DFT results

We ran a calculation of effective masses (r2SCAN on HSE06's structure, without spin-orbit coupling) on M'-yttrium tantalate and found that its lowest hole effective mass in any crystal direction is 1.41 m₀, its maximum eigenvalue of the hole effective-mass tensor is 5.63 m₀, its energy separation to the next band at the valence band maximum is 0.14 eV, its minimum interband spacing to the next-higher band over near-edge electron states is 0.12 eV and its minimum VB1–VB2 splitting over states near the VBM is 0.08 eV. We ran a calculation of effective masses (r2SCAN on HSE06's structure, without spin-orbit coupling) on BiTaO<sub>4</sub> (bismuth tantalate) (C2/c, #15) and found that its lowest hole effective mass in any crystal direction is 0.569 m₀, its maximum eigenvalue of the hole effective-mass tensor is 2.334 m₀ and its energy separation to the next band at the valence band maximum is 0.76 eV. We ran a calculation of effective masses (r2SCAN on HSE06's structure, without spin-orbit coupling) on chalcopyrite BeCN<sub>2</sub> (I-42d, #122) and found that its lowest hole effective mass in any crystal direction is 0.71 m₀, its maximum eigenvalue of the hole effective-mass tensor is 0.72 m₀, its energy separation to the next band at the valence band maximum is 0.28 eV, its minimum interband spacing to the next-higher band over near-edge electron states is 3.71 eV and its minimum VB1–VB2 splitting over states near the VBM is 0.21 eV. Experiment gives Ag2S (β) a hole mass of 0.23 m_e. We ran a calculation of effective masses (r2SCAN on HSE06's structure, without spin-orbit coupling) on Ag2S (Cmcm) and found that its lowest hole effective mass in any crystal direction is 0.42 m₀, its maximum eigenvalue of the hole effective-mass tensor is 1.52 m₀, its energy separation to the next band at the valence band maximum is 0.37 eV, its minimum interband spacing to the next-higher band over near-edge electron states is 0.25 eV, its minimum VB1–VB2 splitting over states near the VBM is 0.20 eV and its larger of mean m<sub>e</sub>* and mean m<sub>h</sub>* at the r²SCAN level is 0.78 m₀. We ran a calculation of effective masses (r2SCAN on HSE06's structure, without spin-orbit coupling) on WTeO<sub>6</sub> (P2<sub>1</sub>/c, #14) and found that its lowest hole effective mass in any crystal direction is 2.27 m₀, its maximum eigenvalue of the hole effective-mass tensor is 3.06 m₀, its energy separation to the next band at the valence band maximum is 0.01 eV, its minimum interband spacing to the next-higher band over near-edge electron states is 0.00 eV and its minimum VB1–VB2 splitting over states near the VBM is 0.00 eV. When ZnSc<sub>2</sub>S<sub>4</sub> (Fd-3m, #227) is calculated with a calculation of effective masses (r2SCAN on HSE06's structure, without spin-orbit coupling), the lowest hole effective mass in any crystal direction is 0.80 m₀, the maximum eigenvalue of the hole effective-mass tensor is 0.80 m₀, the energy separation to the next band at the valence band maximum is 0.00 eV, the minimum interband spacing to the next-higher band over near-edge electron states is 0.88 eV, the minimum VB1–VB2 splitting over states near the VBM is 0.00 eV and the larger of mean m<sub>e</sub>* and mean m<sub>h</sub>* at the r²SCAN level is 0.80 m₀. We ran a calculation of effective masses (r2SCAN on HSE06's structure, without spin-orbit coupling) on ordered ZnSe<sub>0.5</sub>S<sub>0.5</sub> (Cmmm, #65) and found that its lowest hole effective mass in any crystal direction is 0.806 m₀, its maximum eigenvalue of the hole effective-mass tensor is 1.617 m₀ and its energy separation to the next band at the valence band maximum is 0.03 eV. When BiGeO2(AsO4) (P1) is calculated with a calculation of effective masses (r2SCAN on HSE06's structure, without spin-orbit coupling), the lowest hole effective mass in any crystal direction is 1.64 m₀, the maximum eigenvalue of the hole effective-mass tensor is 6.40 m₀, the energy separation to the next band at the valence band maximum is 0.39 eV, the minimum interband spacing to the next-higher band over near-edge electron states is 0.79 eV and the minimum VB1–VB2 splitting over states near the VBM is 0.27 eV.